Simulation summary

orthorhombic NbWMoReS8 in Pmm2, No. 25 | r2SCAN+rVV10 | electronic DOS in a window of about ±0.4 eV centered on the Fermi energy: 0.367 states/eV per atom | excess enthalpy over a mechanical mixture of Pmm2 W2MoReS8 and Pmm2 Nb2MoReS8: -11.46 meV/atom